DFT results

ruthenium dinitride in Pnnm, orthorhombic
functional: r2SCAN-L
density of electronic states g(E) within roughly 0.2 eV on either side of the Fermi level: 0.396 states/eV per atom